DFT results

r2SCAN on HSE06 geometries run on 4H-SiC, Be-O pair (Be_Si–O_i), 4H polytype, charge -1, spin 1/2, on the quasi-cubic site of Si, about Cs symmetry, nucleus: Si with 4 C at 1.81 to 1.88 Å, 1.81 Å from the atom with the most spin, mean of 2 alike (remark: the isotropic part lacks core polarization) finished: ²⁹Si Fermi contact term = 37.2 MHz, ²⁹Si anisotropic HFCC A_aniso (A∥ = A_iso + 2A_aniso) = 1.25 MHz
DD-PBE0 on HSE06 geometries run on diamond cubic Si in Fd-3m, No. 227, S-F pair (S_Si–F_i), charge 0, spin 1/2, about Cs symmetry, nucleus: Si with 1 S at 2.31 Å and 3 Si at 2.33 to 2.36 Å, 3.96 Å from the atom with the most spin (remark: probably depends on the cell's size; sensitive to the k-mesh; the isotropic part lacks core polarization) finished: ²⁹Si Fermi contact term = -5.79 MHz, ²⁹Si anisotropic HFCC A_aniso (A∥ = A_iso + 2A_aniso) = -5.43 MHz
DD-PBE0 on HSE06 geometries run on beta-Si3N4, substitutional Ir impurity at the Si site (IrSi), charge -2, spin 1/2, about C1 symmetry, nucleus: Si with 4 N at 1.63 to 1.77 Å, 3.04 Å from the atom with the most spin (remark: the ground state is unsure; the isotropic part lacks core polarization) finished: ²⁹Si Fermi contact term = -11.7 MHz, ²⁹Si anisotropic HFCC A_aniso (A∥ = A_iso + 2A_aniso) = -1.01 MHz